DFT results

Experiment gives AgAlSe2 (chalcopyrite, I-42d) a band gap of 2.55 eV. HSE06 hybrid DFT gives AgAlSe2 [R-3m] a calculated direct band gap of 2.222 eV.
r2SCAN+D3(BJ) gives ordered AlP0.8As0.2 [Imm2] (at 4 GPa) a calculated direct band gap of 1.686 eV.
optB88-vdW gives RbCdIrBr4Cl2 [C2] (biaxial ε∥ = +1.2%, (100) plane) a calculated direct band gap of 1.773 eV.
HSE06 hybrid DFT gives Ba2LuPO6 [Fm-3m] (+1.6% biaxial (001) strain at constant perpendicular cell length) a calculated direct band gap of 5.972 eV, a strain energy of 7.660 meV atom⁻¹ and an average in-plane normal stress (+ tensile, − compressive) of 5.861 GPa.
In experiments on MgWO4 (wolframite, P2/c), the band gap is 4.06 eV (direct, optical absorption). r2SCAN+rVV10 predicts that MgWO4 [P21/c] has a calculated direct band gap of 5.672 eV.
DD-PBE0 gives ZnB2SiO6 [R-3] a calculated direct band gap of 8.680 eV.
DFT-LDA predicts that Ca8N2P2TeSe [Amm2] has a calculated direct band gap of 0.985 eV.
HSE06 hybrid DFT gives α-NaCoO2 a calculated direct band gap of 4.254 eV.